Crystal & System & Functional & Remark & Result \\
\hline
amorphous form of In$_{2}$O$_{3}$ & O atom (bonded to 3 In at 2.03 to 2.24 Å), defect-free, quenched sample 6 & r2SCAN with semicore states & such values missed their lab check; a learned potential made the glass & ¹⁷O quadrupolar coupling constant C_Q -5.05 MHz \\
amorphous multicomponent oxide with In, Ga and Zn cations in a mole ratio of 1:3:6 & O atom (bonded to 1 In, 1 Ga and 2 Zn; 3.55 Å from the defect) at interstitial H (charge +1; as a hydroxyl; nearest metals Zn at 2.2 Å, Zn at 2.4 Å, Ga at 2.4 Å, In at 2.7 Å and Zn at 2.8 Å) & r2SCAN & such values missed their lab check; a learned potential made the glass; the sign means little, as η is near 1 & ¹⁷O quadrupolar coupling constant C_Q 4.32 MHz; asymmetry parameter η of the electric field gradient tensor 0.96 \\